Simulation summary

CuPt (C2), under biaxial strain of -1.2% in the (100) plane
functional: EAM (force field)
energy relative to the unstrained cell: 3.627 meV/atom
mean in-plane stress, positive in tension: -3.860 GPa

Ta4AuC2Bi (P-6m2)
functional: PET-MAD-S 1.6 (machine-learned potential)
volume: 15.7 Å³/atom

NY5 (R-3m), -1.5% [1-100] uniaxial strain
functional: r2SCAN
lattice constant a: 3.504 Å
lattice constant c: 44.80 Å
density: 4.747 g/cm³
mean distance to the nearest neighbour: 2.958 Å
shortest distance from Y to its first shell of neighbours: 2.412 Å
longest distance from Y to its first shell of neighbours: 3.786 Å

Ni4Pd3 (Imm2), without spin polarization
functional: PBEsol
volume: 12.3 Å³/atom

Pb8S5SeTe2 (P2/m), +1.5% [001] uniaxial strain
functional: SOGGA11
energy relative to the unstrained cell: 0.711 meV/atom
uniaxial stress, positive in tension: 0.597 GPa

YC (yttrium monocarbide) (F-43m)
functional: PBEsol
energy of formation: 0.49 eV/atom

GaGeInTe4, nanosheet, using the GeBiGaTe4 cell parameters
functional: PBEsol
density of states within about 0.2 eV of the Fermi level: 0.292 states/eV per atom

Ga4H4K3Rb (Pm)
functional: PBEsol
energy of formation: -0.19 eV/atom

ordered Zr0.5Ti0.5S2 (C2/m)
functional: MS-PBEl
remark: doubtful: it includes the strain energy of another functional's geometry
energy of formation: -1.41 eV/atom

RuZn7 (Fm-3m)
functional: PBEsol+DMFT
calculated band gap: 0.00 eV

Pt2Se5TeTi (Cm), using the Pt2PdTeSe5 cell parameters
functional: HSE06
remark: doubtful: it relaxed to a cell whose proportions differ from the given one's by over 8%
calculated band gap: 0.00 eV

Pd2RuSi4Zr (Pm)
functional: r2SCAN
density: 6.861 g/cm³
mean distance to the nearest neighbour: 2.434 Å
lattice constant a: 5.808 Å
lattice constant b: 3.773 Å
lattice constant c: 5.838 Å
β of the conventional cell: 101.7 °